DFT results

orthorhombic Al1 Au1 Ca1 Sr1 (010) surface (Amm2, no. 38), 4.4 Å slab | DFT-PBEsol | WF: 2.38 eV
orthorhombic Mo1 Ti1 (010) surface (Pmmn, no. 59), 4.7 Å slab | DFT-PBEsol | WF: 3.68 eV
tetragonal Ge1 Te1 U1 (100) surface (I4/mmm, no. 139), 4.1 Å slab | DFT-PBEsol | WF: 4.56 eV
Al5 Cu2, (101) surface slab, approximately 8 Å thick | DFT-PBEsol | WF: 4.13 eV
Li1 Ni2 Si1, (110) surface slab, approximately 10 Å thick | DFT-HSE06 | WF: 3.99 eV
trigonal Al2 Ge2 Yb1 (0001) surface (P-3m1, no. 164), 20.2 Å slab | DFT-HSE06 (remark: doubtful) | WF: 4.32 eV
monoclinic Au1 Ca2 Pd1 (010) surface (P21/m, no. 11), 8.9 Å slab | DFT-PBEsol | WF: 3.12 eV
cubic Fe1 V2 W1 (110) surface (Fm-3m, no. 225), 8.3 Å slab | DFT-r2SCAN (remark: doubtful: a missing or small moment may come from starting with too little spin, or none) | WF: 4.78 eV
Hf4AlC2Te (P-6m2), (11-20) surface, 8.4 Å film | r2SCAN+SOC | WF: 3.65 eV
ScFe4P2 (P42/mnm), (001) surface, 5.3 Å film | DFT-PBEsol | WF: 4.39 eV
Au6 Hf1 Pd2, (100) surface slab, approximately 12 Å thick, indexed in the ordered unit cell, with Ag on the outermost Au sites | HSEsol | WF: 4.30 eV
TiPt8, (100) film, about 8 Å thick | DFT-PBEsol | WF: 5.40 eV
orthorhombic Mg1 Y2 (001) surface (Cmcm, no. 63), 10.8 Å slab | DFT-PBEsol | WF: 3.46 eV
CaIrO3, (001) film, about 10 Å thick | HISS (remark: doubtful: this k-mesh is coarse for a metal) | WF: 5.18 eV
orthorhombic Ni1 Rh2 (010) surface (Pmmn, no. 59), 9.2 Å slab | DFT-r2SCAN | WF: 4.91 eV
Ag2 Se4 W1, vanadium substituting for W in a sheet, 1/4 substitution | r2SCAN+rVV10 | WF: 5.59 eV
MoVTe4 (Cm), sheet, 3 layers | DFT-r2SCAN (remark: doubtful) | WF: 4.90 eV
IrCo2Ga (F-43m), (110) surface, 8.2 Å film | DFT-HSE06 | WF: 4.67 eV
Au2 Zr1, (100) surface slab, approx. thickness 7 Å, Ag instead of the outermost Au | BLYP | WF: 3.15 eV
hexagonal Cr1 V5 (10-10) surface (P63/mmc, no. 194), 4.3 Å slab | DFT-PBEsol | WF: 4.23 eV
Au2 Ca1 Mg1, (10-10) surface slab, approximately 9 Å thick, indexed in the ordered unit cell, with Zn on the outermost Au sites | HSEsol | WF: 3.45 eV
Hf2WGa2 (P4/mbm), (100) surface, 13.8 Å film | DFT-PBEsol | WF: 4.13 eV
Ce1 Sb1 Te1, (001) surface slab, approx. thickness 9 Å, Se instead of the outermost Te | optPBE-vdW | WF: 4.61 eV
orthorhombic Ag1 Cu5 (010) surface (Amm2, no. 38), 7.9 Å slab | HISS | WF: 4.26 eV